Relaxed structures from a DFT study of these cases:
- Mo(CO)6 adsorbed on a full inhibitor layer of ethanol (bound by EtOH → C2H5O* + ½ H2; 6.7 per nm²) on bare TiN(100)
- the reaction Mo(CO)6 → Mo(CO)5* + CO* at a full inhibitor layer of ethanol (bound by EtOH → C2H5O* + ½ H2; 6.7 per nm²) on bare TiN(100)
- the reaction [C2H5O]* + Mo(CO)6 → [C2H5O]Mo(CO)5* + CO at a full inhibitor layer of ethanol (bound by EtOH → C2H5O* + ½ H2; 6.7 per nm²) on bare TiN(100)
- Mo(CO)6 adsorbed on a full inhibitor layer of ethanol (bound by EtOH → C2H5O* + ½ H2; 6.7 per nm²), less one molecule per cell, on bare TiN(100)
- the reaction Mo(CO)6 → Mo(CO)5* + CO* at a full inhibitor layer of ethanol (bound by EtOH → C2H5O* + ½ H2; 6.7 per nm²), less one molecule per cell, on bare TiN(100)

They can include metastable forms and reference structures, such as a clean host or a free molecule. Learned potentials proposed many of the starting structures, and made any amorphous part.

A slab (C30H60MoN80O18Ti80), relaxed in r2SCAN+rVV10 with the first 80 atoms held:
269
Lattice="13.3585 0 0 0 13.3585 0 0 0 30" pbc="T T F"
N 0 0 6
N 6.679 0 6
Ti 4.676 0.668 6
Ti 11.355 0.668 6
N 2.672 1.336 6
N 9.351 1.336 6
Ti 0.668 2.004 6
Ti 7.347 2.004 6
N 5.343 2.672 6
N 12.023 2.672 6
Ti 3.34 3.34 6
Ti 10.019 3.34 6
N 1.336 4.008 6
N 8.015 4.008 6
Ti 6.011 4.676 6
Ti 12.691 4.676 6
N 4.008 5.343 6
N 10.687 5.343 6
Ti 2.004 6.011 6
Ti 8.683 6.011 6
N 0 6.679 6
N 6.679 6.679 6
Ti 4.676 7.347 6
Ti 11.355 7.347 6
N 2.672 8.015 6
N 9.351 8.015 6
Ti 0.668 8.683 6
Ti 7.347 8.683 6
N 5.343 9.351 6
N 12.023 9.351 6
Ti 3.34 10.019 6
Ti 10.019 10.019 6
N 1.336 10.687 6
N 8.015 10.687 6
Ti 6.011 11.355 6
Ti 12.691 11.355 6
N 4.008 12.023 6
N 10.687 12.023 6
Ti 2.004 12.691 6
Ti 8.683 12.691 6
Ti 0 0 8.112
Ti 6.679 0 8.112
N 4.676 0.668 8.112
N 11.355 0.668 8.112
Ti 2.672 1.336 8.112
Ti 9.351 1.336 8.112
N 0.668 2.004 8.112
N 7.347 2.004 8.112
Ti 5.343 2.672 8.112
Ti 12.023 2.672 8.112
N 3.34 3.34 8.112
N 10.019 3.34 8.112
Ti 1.336 4.008 8.112
Ti 8.015 4.008 8.112
N 6.011 4.676 8.112
N 12.691 4.676 8.112
Ti 4.008 5.343 8.112
Ti 10.687 5.343 8.112
N 2.004 6.011 8.112
N 8.683 6.011 8.112
Ti 0 6.679 8.112
Ti 6.679 6.679 8.112
N 4.676 7.347 8.112
N 11.355 7.347 8.112
Ti 2.672 8.015 8.112
Ti 9.351 8.015 8.112
N 0.668 8.683 8.112
N 7.347 8.683 8.112
Ti 5.343 9.351 8.112
Ti 12.023 9.351 8.112
N 3.34 10.019 8.112
N 10.019 10.019 8.112
Ti 1.336 10.687 8.112
Ti 8.015 10.687 8.112
N 6.011 11.355 8.112
N 12.691 11.355 8.112
Ti 4.008 12.023 8.112
Ti 10.687 12.023 8.112
N 2.004 12.691 8.112
N 8.683 12.691 8.112
Ti 4.671 0.642 10.222
Ti 11.35 0.679 10.219
N 9.347 1.333 10.243
Ti 0.667 2.007 10.216
Ti 7.346 2.002 10.232
N 5.346 2.673 10.245
Ti 3.344 3.329 10.223
Ti 10.027 3.366 10.22
N 1.334 4.02 10.236
Ti 12.653 4.647 10.212
Ti 6.019 4.711 10.223
Ti 2.042 6.039 10.216
Ti 8.676 5.977 10.222
N 0.003 6.668 10.234
Ti 4.67 7.319 10.221
Ti 11.352 7.36 10.223
N 9.349 8.013 10.246
Ti 0.669 8.683 10.216
Ti 7.35 8.685 10.229
N 5.347 9.352 10.243
Ti 3.343 10.008 10.218
Ti 10.024 10.044 10.222
N 1.333 10.699 10.233
Ti 12.651 11.324 10.21
Ti 6.021 11.391 10.224
Ti 8.673 12.649 10.226
Ti 2.044 12.719 10.21
N 0.003 13.347 10.232
N 6.682 0.005 10.265
N 2.675 1.342 10.256
N 12.02 2.666 10.257
N 8.013 4.001 10.263
N 4.011 5.336 10.267
N 10.684 5.351 10.264
N 6.683 6.686 10.261
N 2.675 8.02 10.254
N 12.019 9.345 10.258
N 8.012 10.679 10.268
N 4.011 12.016 10.263
N 10.682 12.028 10.265
Ti 13.356 0.014 12.199
Ti 9.354 1.34 12.211
Ti 5.341 2.669 12.218
Ti 1.332 3.992 12.211
Ti 0 6.699 12.203
Ti 9.357 8.018 12.218
Ti 5.34 9.35 12.21
Ti 1.339 10.672 12.202
N 4.67 0.683 12.318
N 11.362 0.674 12.29
N 0.666 2.002 12.292
N 7.347 2 12.31
N 3.331 3.329 12.308
N 10.025 3.323 12.308
N 6.018 4.667 12.304
N 12.705 4.675 12.304
N 1.989 6.012 12.325
N 8.683 6.021 12.306
N 4.673 7.362 12.313
N 11.364 7.359 12.315
N 0.67 8.683 12.295
N 7.347 8.684 12.302
N 3.334 10.009 12.304
N 10.026 10.005 12.324
N 6.008 11.343 12.301
N 12.706 11.358 12.306
N 1.985 12.69 12.309
N 8.68 12.697 12.308
Ti 10.71 5.329 12.533
Ti 3.99 5.354 12.535
Ti 3.987 12.032 12.53
Ti 10.699 12.013 12.531
Ti 2.664 1.345 12.565
Ti 12.031 2.662 12.59
Ti 8.006 4.01 12.564
Ti 6.694 6.682 12.575
Ti 2.671 8.026 12.571
Ti 12.031 9.349 12.573
Ti 8.003 10.672 12.621
Ti 6.69 13.353 12.58
O 3.957 11.867 14.347
O 6.65 0.092 14.392
O 2.499 1.294 14.387
O 12.087 2.643 14.386
O 8.047 3.906 14.369
O 4.02 5.162 14.356
O 10.73 5.482 14.354
O 6.67 6.795 14.377
O 2.56 7.998 14.389
O 12.23 9.442 14.392
O 7.963 10.638 14.396
O 10.706 12.218 14.353
H 10.552 0.879 14.682
H 4.478 3.187 14.65
H 10.372 7.46 14.748
H 4.261 9.891 14.8
H 0.015 4.911 14.933
H 0.81 9.889 14.904
H 13.009 11.25 14.943
H 0.6 0.76 14.956
H 1.167 3.541 15.047
H 1.838 12.835 15.046
C 4.649 4.173 15.125
H 5.73 4.364 15.137
H 1.969 6.18 15.096
H 9.123 13.267 15.111
C 10.223 13.284 15.124
C 1.654 0.545 15.221
H 6.198 1.91 15.209
H 8.45 2.082 15.194
H 9.775 3.262 15.23
C 10.203 6.466 15.201
H 0.738 7.47 15.169
H 4.948 7.507 15.207
H 6.327 8.631 15.197
C 13.135 10.182 15.173
C 4.485 10.893 15.204
H 5.574 11.018 15.237
H 4.906 0.692 15.272
H 9.118 6.314 15.29
C 1.811 7.243 15.308
C 5.989 0.842 15.377
C 8.692 3.145 15.351
C 6.034 7.581 15.35
C 0.314 4.043 15.522
C 12.497 3.097 15.642
H 10.136 9.826 15.638
C 8.156 10.646 15.777
H 8.857 8.631 15.914
H 11.657 3.613 16.122
H 8.439 11.654 16.09
C 9.204 9.632 16.171
H 12.751 2.231 16.266
H 7.202 10.417 16.274
H 11.958 6.587 16.441
H 3.019 3.882 16.502
C 4.084 4.11 16.53
H 0.639 4.393 16.506
H 2.797 10.876 16.542
C 10.747 13.211 16.545
C 10.882 6.439 16.557
C 3.882 11.001 16.591
H 11.839 13.266 16.552
C 1.894 0.876 16.681
C 8.255 3.572 16.739
C 6.418 7.134 16.748
C 2.23 7.55 16.731
C 12.913 9.951 16.655
C 6.457 0.448 16.765
H 7.525 0.648 16.885
H 2.937 0.682 16.938
H 1.68 1.924 16.89
H 7.182 3.424 16.876
H 8.478 4.627 16.904
H 6.167 6.083 16.893
H 3.283 7.299 16.871
H 7.49 7.252 16.92
H 12.987 8.891 16.901
H 11.925 10.306 16.949
H 6.288 12.744 16.942
H 4.22 5.061 17.048
H 2.093 8.607 16.961
H 4.095 11.975 17.033
H 10.446 12.276 17.022
H 10.356 0.689 17.13
H 4.586 3.328 17.106
H 10.717 5.483 17.057
H 10.494 7.236 17.196
H 9.385 9.668 17.249
H 4.287 10.224 17.244
H 0.304 10.495 17.236
H 1.26 0.255 17.32
H 1.638 6.962 17.437
H 5.914 1.019 17.523
H 8.781 2.982 17.494
H 5.884 7.727 17.495
O 11.218 2.625 18.879
O 8.475 12.071 18.896
C 10.467 2.083 19.547
C 8.74 12.965 19.555
O 6.67 2.8 19.707
C 7.568 2.217 20.101
Mo 9.167 1.154 20.843
C 10.748 0.07 21.578
O 11.631 12.824 21.975
C 7.932 0.27 22.222
C 9.539 2.65 22.198
O 9.74 3.476 22.96
O 7.256 13.14 23.002

A slab (C30H60MoN80O18Ti80), relaxed in r2SCAN+rVV10 with the first 80 atoms held:
269
Lattice="13.3585 0 0 0 13.3585 0 0 0 30" pbc="T T F"
N 0 0 6
N 6.679 0 6
Ti 4.676 0.668 6
Ti 11.355 0.668 6
N 2.672 1.336 6
N 9.351 1.336 6
Ti 0.668 2.004 6
Ti 7.347 2.004 6
N 5.343 2.672 6
N 12.023 2.672 6
Ti 3.34 3.34 6
Ti 10.019 3.34 6
N 1.336 4.008 6
N 8.015 4.008 6
Ti 6.011 4.676 6
Ti 12.691 4.676 6
N 4.008 5.343 6
N 10.687 5.343 6
Ti 2.004 6.011 6
Ti 8.683 6.011 6
N 0 6.679 6
N 6.679 6.679 6
Ti 4.676 7.347 6
Ti 11.355 7.347 6
N 2.672 8.015 6
N 9.351 8.015 6
Ti 0.668 8.683 6
Ti 7.347 8.683 6
N 5.343 9.351 6
N 12.023 9.351 6
Ti 3.34 10.019 6
Ti 10.019 10.019 6
N 1.336 10.687 6
N 8.015 10.687 6
Ti 6.011 11.355 6
Ti 12.691 11.355 6
N 4.008 12.023 6
N 10.687 12.023 6
Ti 2.004 12.691 6
Ti 8.683 12.691 6
Ti 0 0 8.112
Ti 6.679 0 8.112
N 4.676 0.668 8.112
N 11.355 0.668 8.112
Ti 2.672 1.336 8.112
Ti 9.351 1.336 8.112
N 0.668 2.004 8.112
N 7.347 2.004 8.112
Ti 5.343 2.672 8.112
Ti 12.023 2.672 8.112
N 3.34 3.34 8.112
N 10.019 3.34 8.112
Ti 1.336 4.008 8.112
Ti 8.015 4.008 8.112
N 6.011 4.676 8.112
N 12.691 4.676 8.112
Ti 4.008 5.343 8.112
Ti 10.687 5.343 8.112
N 2.004 6.011 8.112
N 8.683 6.011 8.112
Ti 0 6.679 8.112
Ti 6.679 6.679 8.112
N 4.676 7.347 8.112
N 11.355 7.347 8.112
Ti 2.672 8.015 8.112
Ti 9.351 8.015 8.112
N 0.668 8.683 8.112
N 7.347 8.683 8.112
Ti 5.343 9.351 8.112
Ti 12.023 9.351 8.112
N 3.34 10.019 8.112
N 10.019 10.019 8.112
Ti 1.336 10.687 8.112
Ti 8.015 10.687 8.112
N 6.011 11.355 8.112
N 12.691 11.355 8.112
Ti 4.008 12.023 8.112
Ti 10.687 12.023 8.112
N 2.004 12.691 8.112
N 8.683 12.691 8.112
Ti 4.671 0.642 10.223
Ti 11.349 0.678 10.219
N 9.347 1.333 10.243
Ti 0.668 2.007 10.215
Ti 7.346 2.002 10.232
N 5.346 2.673 10.245
Ti 3.343 3.329 10.223
Ti 10.026 3.366 10.22
N 1.334 4.02 10.235
Ti 12.653 4.647 10.212
Ti 6.02 4.71 10.223
Ti 2.042 6.039 10.215
Ti 8.676 5.975 10.222
N 0.003 6.669 10.234
Ti 4.67 7.319 10.22
Ti 11.351 7.361 10.223
N 9.349 8.013 10.246
Ti 0.669 8.684 10.216
Ti 7.35 8.685 10.228
N 5.347 9.352 10.243
Ti 3.343 10.009 10.219
Ti 10.024 10.045 10.223
N 1.333 10.699 10.233
Ti 12.65 11.325 10.211
Ti 6.02 11.391 10.224
Ti 8.673 12.649 10.226
Ti 2.043 12.719 10.21
N 0.003 13.347 10.232
N 6.682 0.005 10.265
N 2.675 1.342 10.256
N 12.019 2.666 10.257
N 8.013 4 10.263
N 4.011 5.336 10.266
N 10.684 5.351 10.264
N 6.683 6.686 10.261
N 2.675 8.02 10.254
N 12.019 9.346 10.258
N 8.012 10.68 10.269
N 4.011 12.016 10.264
N 10.682 12.028 10.265
Ti 13.356 0.014 12.199
Ti 9.354 1.34 12.211
Ti 5.341 2.669 12.217
Ti 1.332 3.992 12.21
Ti 0 6.699 12.202
Ti 9.357 8.019 12.217
Ti 5.34 9.35 12.21
Ti 1.338 10.672 12.203
N 4.67 0.683 12.318
N 11.361 0.674 12.292
N 0.666 2.002 12.291
N 7.347 1.999 12.31
N 3.332 3.33 12.308
N 10.025 3.323 12.309
N 6.019 4.665 12.304
N 12.705 4.675 12.303
N 1.988 6.013 12.325
N 8.683 6.02 12.306
N 4.673 7.362 12.31
N 11.364 7.36 12.314
N 0.669 8.684 12.294
N 7.347 8.684 12.301
N 3.334 10.009 12.305
N 10.026 10.005 12.325
N 6.007 11.343 12.302
N 12.705 11.359 12.308
N 1.985 12.691 12.309
N 8.68 12.697 12.308
Ti 10.708 5.33 12.527
Ti 3.989 5.354 12.533
Ti 3.987 12.032 12.534
Ti 10.699 12.015 12.541
Ti 2.665 1.346 12.565
Ti 12.031 2.663 12.586
Ti 8.007 4.005 12.573
Ti 6.696 6.677 12.566
Ti 2.67 8.026 12.569
Ti 12.031 9.35 12.574
Ti 8.003 10.672 12.618
Ti 6.69 13.353 12.582
O 3.952 11.874 14.349
O 6.651 0.094 14.392
O 2.498 1.301 14.387
O 12.091 2.651 14.382
O 8.049 3.9 14.376
O 4.021 5.168 14.355
O 10.73 5.486 14.351
O 6.667 6.797 14.371
O 2.56 8.001 14.386
O 12.23 9.439 14.393
O 7.96 10.638 14.394
O 10.698 12.225 14.36
H 10.551 0.885 14.695
H 4.486 3.197 14.663
H 10.385 7.47 14.731
H 4.215 9.9 14.834
H 0.029 4.919 14.913
H 0.81 9.892 14.898
H 0.598 0.773 14.956
H 1.176 3.545 15.041
H 13.003 11.246 14.957
C 4.654 4.187 15.131
H 5.734 4.383 15.142
H 1.99 6.183 15.108
H 6.306 8.668 15.1
H 1.834 12.848 15.057
H 9.117 13.277 15.119
C 10.217 13.291 15.137
C 1.65 0.559 15.225
H 6.222 1.917 15.21
C 10.204 6.48 15.186
H 0.754 7.467 15.194
H 4.932 7.537 15.152
C 13.135 10.177 15.176
C 4.451 10.903 15.227
H 4.91 0.719 15.262
H 8.472 2.11 15.264
H 9.78 3.308 15.266
H 9.117 6.338 15.274
C 1.83 7.246 15.319
C 6.016 7.623 15.3
H 5.542 11.009 15.271
C 5.994 0.853 15.375
C 8.698 3.18 15.387
C 0.323 4.054 15.509
C 12.501 3.114 15.633
H 10.147 9.881 15.647
C 8.142 10.64 15.776
H 8.901 8.646 15.895
H 11.663 3.641 16.104
H 8.394 11.655 16.098
C 9.217 9.653 16.168
H 12.747 2.253 16.267
H 7.192 10.377 16.263
H 11.958 6.588 16.433
H 3.021 3.908 16.509
C 4.087 4.135 16.536
H 0.647 4.411 16.491
C 10.879 6.457 16.545
H 2.75 10.931 16.547
C 3.836 11.042 16.605
C 10.737 13.216 16.559
H 11.83 13.228 16.563
C 1.888 0.902 16.682
C 6.394 7.246 16.719
C 2.269 7.56 16.733
C 12.923 9.929 16.657
C 6.445 0.449 16.766
C 8.25 3.649 16.759
H 7.515 0.627 16.899
H 2.932 0.713 16.942
H 1.671 1.952 16.883
H 7.183 3.472 16.905
H 8.433 4.719 16.872
H 6.137 6.205 16.918
H 3.329 7.328 16.854
H 7.465 7.365 16.886
H 13.005 8.867 16.892
H 6.251 12.748 16.939
H 4.225 5.089 17.047
H 2.116 8.614 16.968
H 11.937 10.278 16.962
H 4.059 12.02 17.034
H 10.385 0.714 17.139
H 4.587 3.354 17.116
H 10.696 5.504 17.051
H 10.405 12.3 17.051
H 10.5 7.264 17.176
H 9.387 9.679 17.248
H 0.315 10.47 17.239
H 1.255 0.285 17.326
H 4.223 10.27 17.275
H 1.7 6.963 17.45
H 5.864 7.879 17.436
H 5.906 1.027 17.521
H 8.797 3.112 17.539
O 11.462 2.846 18.741
O 8.422 6.275 19.247
O 12.902 7.157 19.18
C 11.284 3.703 19.476
C 9.343 5.886 19.796
C 12.208 6.46 19.76
Mo 10.983 5.209 20.836
C 9.759 3.967 21.921
C 12.609 4.542 21.898
C 10.698 6.699 22.222
O 9.081 3.274 22.523
O 0.153 4.173 22.491
O 10.543 7.525 22.994

A slab (C24H60N80O12Ti80), relaxed in r2SCAN+rVV10 with the first 80 atoms held:
256
Lattice="13.3585 0 0 0 13.3585 0 0 0 25" pbc="T T F"
N 0 0 6
N 6.679 0 6
Ti 4.676 0.668 6
Ti 11.355 0.668 6
N 2.672 1.336 6
N 9.351 1.336 6
Ti 0.668 2.004 6
Ti 7.347 2.004 6
N 5.343 2.672 6
N 12.023 2.672 6
Ti 3.34 3.34 6
Ti 10.019 3.34 6
N 1.336 4.008 6
N 8.015 4.008 6
Ti 6.011 4.676 6
Ti 12.691 4.676 6
N 4.008 5.343 6
N 10.687 5.343 6
Ti 2.004 6.011 6
Ti 8.683 6.011 6
N 0 6.679 6
N 6.679 6.679 6
Ti 4.676 7.347 6
Ti 11.355 7.347 6
N 2.672 8.015 6
N 9.351 8.015 6
Ti 0.668 8.683 6
Ti 7.347 8.683 6
N 5.343 9.351 6
N 12.023 9.351 6
Ti 3.34 10.019 6
Ti 10.019 10.019 6
N 1.336 10.687 6
N 8.015 10.687 6
Ti 6.011 11.355 6
Ti 12.691 11.355 6
N 4.008 12.023 6
N 10.687 12.023 6
Ti 2.004 12.691 6
Ti 8.683 12.691 6
Ti 0 0 8.112
Ti 6.679 0 8.112
N 4.676 0.668 8.112
N 11.355 0.668 8.112
Ti 2.672 1.336 8.112
Ti 9.351 1.336 8.112
N 0.668 2.004 8.112
N 7.347 2.004 8.112
Ti 5.343 2.672 8.112
Ti 12.023 2.672 8.112
N 3.34 3.34 8.112
N 10.019 3.34 8.112
Ti 1.336 4.008 8.112
Ti 8.015 4.008 8.112
N 6.011 4.676 8.112
N 12.691 4.676 8.112
Ti 4.008 5.343 8.112
Ti 10.687 5.343 8.112
N 2.004 6.011 8.112
N 8.683 6.011 8.112
Ti 0 6.679 8.112
Ti 6.679 6.679 8.112
N 4.676 7.347 8.112
N 11.355 7.347 8.112
Ti 2.672 8.015 8.112
Ti 9.351 8.015 8.112
N 0.668 8.683 8.112
N 7.347 8.683 8.112
Ti 5.343 9.351 8.112
Ti 12.023 9.351 8.112
N 3.34 10.019 8.112
N 10.019 10.019 8.112
Ti 1.336 10.687 8.112
Ti 8.015 10.687 8.112
N 6.011 11.355 8.112
N 12.691 11.355 8.112
Ti 4.008 12.023 8.112
Ti 10.687 12.023 8.112
N 2.004 12.691 8.112
N 8.683 12.691 8.112
Ti 4.668 0.643 10.223
Ti 11.354 0.678 10.223
N 9.348 1.334 10.242
Ti 0.668 2.004 10.219
Ti 7.346 2.004 10.23
N 5.346 2.675 10.243
Ti 3.34 3.328 10.222
Ti 10.026 3.366 10.223
N 1.332 4.02 10.234
Ti 12.652 4.645 10.213
Ti 6.019 4.714 10.223
Ti 2.043 6.041 10.214
Ti 8.675 5.976 10.222
N 0.003 6.668 10.234
Ti 4.67 7.322 10.222
Ti 11.351 7.358 10.22
N 9.348 8.013 10.244
Ti 0.668 8.684 10.217
Ti 7.348 8.683 10.229
N 5.347 9.354 10.243
Ti 3.344 10.008 10.22
Ti 10.026 10.045 10.221
N 1.333 10.699 10.234
Ti 12.653 11.326 10.215
Ti 6.02 11.392 10.223
Ti 2.043 12.721 10.214
Ti 8.676 12.653 10.222
N 0.004 13.346 10.235
N 6.682 0.007 10.264
N 2.674 1.343 10.258
N 12.019 2.665 10.258
N 8.013 4.001 10.262
N 4.011 5.338 10.265
N 10.683 5.35 10.264
N 6.682 6.686 10.263
N 2.675 8.021 10.255
N 12.02 9.345 10.255
N 8.013 10.68 10.263
N 4.011 12.017 10.264
N 10.684 12.029 10.265
Ti 0.005 0.016 12.209
Ti 9.354 1.337 12.211
Ti 5.339 2.671 12.214
Ti 1.331 3.993 12.209
Ti 0.001 6.698 12.202
Ti 9.354 8.014 12.214
Ti 5.341 9.352 12.213
Ti 1.336 10.668 12.202
N 4.668 0.685 12.313
N 11.36 0.673 12.297
N 0.667 2.004 12.295
N 7.347 2.005 12.306
N 3.332 3.335 12.295
N 10.026 3.324 12.311
N 6.016 4.668 12.303
N 12.703 4.672 12.31
N 1.988 6.013 12.326
N 8.679 6.022 12.307
N 4.67 7.364 12.313
N 11.362 7.354 12.306
N 0.669 8.683 12.296
N 7.348 8.684 12.305
N 3.334 10.012 12.306
N 10.026 10.002 12.314
N 6.016 11.346 12.307
N 12.708 11.353 12.326
N 1.993 12.695 12.309
N 8.679 12.7 12.307
Ti 10.71 5.33 12.532
Ti 3.986 5.355 12.529
Ti 3.985 12.037 12.533
Ti 10.709 12.013 12.536
Ti 6.691 0.001 12.573
Ti 2.665 1.349 12.599
Ti 12.029 2.658 12.598
Ti 8.003 4.009 12.569
Ti 6.69 6.684 12.579
Ti 2.67 8.029 12.574
Ti 12.024 9.336 12.573
Ti 8.006 10.685 12.577
O 6.651 0.107 14.377
O 2.598 1.387 14.402
O 12.087 2.613 14.399
O 8.041 3.902 14.374
O 4.012 5.161 14.352
O 10.717 5.492 14.355
O 6.65 6.794 14.38
O 2.548 8.01 14.393
O 12.152 9.347 14.393
O 8.045 10.568 14.379
O 3.975 11.869 14.355
O 10.699 12.185 14.358
H 10.221 0.785 14.726
H 4.514 3.197 14.651
H 10.317 7.466 14.738
H 4.344 9.892 14.748
H 13.284 4.948 14.937
H 1.403 12.399 14.903
H 0.174 0.345 14.961
H 1.152 3.64 14.957
C 4.661 4.188 15.124
H 5.738 4.401 15.139
H 1.952 6.192 15.095
H 0.704 7.467 15.112
H 0.646 9.91 15.077
H 12.733 11.162 15.112
H 6.242 1.914 15.235
H 8.462 2.083 15.203
H 9.777 3.274 15.231
H 9.059 6.3 15.232
C 10.144 6.469 15.182
H 6.174 8.585 15.241
H 8.461 8.749 15.212
C 4.539 10.888 15.184
H 5.627 11.038 15.225
H 8.989 12.937 15.184
C 10.068 13.14 15.167
H 4.924 0.726 15.258
C 1.774 7.254 15.291
H 4.906 7.343 15.282
H 9.779 9.94 15.253
C 12.934 10.1 15.285
C 6.007 0.848 15.377
C 8.695 3.148 15.357
C 5.985 7.51 15.387
C 8.695 9.814 15.369
C 0.297 4.083 15.487
C 1.036 13.253 15.472
C 2.153 0.905 15.634
C 12.538 3.071 15.639
H 2.996 0.435 16.156
H 1.82 1.756 16.245
H 12.87 2.209 16.233
H 11.697 3.534 16.172
H 0.692 12.895 16.446
H 11.71 0.059 16.535
H 3.027 3.879 16.496
C 4.09 4.123 16.527
H 0.654 4.42 16.463
H 11.85 6.616 16.483
H 2.84 10.782 16.5
C 10.774 6.45 16.56
C 3.92 10.927 16.567
C 10.652 13.155 16.566
C 8.26 3.573 16.747
C 2.133 7.578 16.727
C 12.62 9.743 16.724
C 6.454 0.404 16.756
C 6.469 7.086 16.76
C 8.245 10.241 16.753
H 7.521 0.583 16.898
H 7.192 3.395 16.893
H 8.452 4.636 16.896
H 6.323 6.015 16.901
H 7.531 7.305 16.886
H 3.187 7.357 16.909
H 12.831 8.693 16.924
H 11.564 9.927 16.933
H 7.176 10.063 16.889
H 8.436 11.304 16.902
H 6.268 12.696 16.891
H 4.209 5.08 17.037
H 1.958 8.631 16.95
H 10.556 12.176 17.041
H 4.602 3.353 17.11
H 10.605 5.491 17.053
H 4.112 11.886 17.053
H 10.135 0.537 17.184
H 10.349 7.241 17.186
H 4.334 10.132 17.194
H 1.531 6.974 17.412
H 13.22 10.352 17.406
H 5.908 0.955 17.527
H 8.809 3.009 17.506
H 5.916 7.618 17.539
H 8.786 9.679 17.52
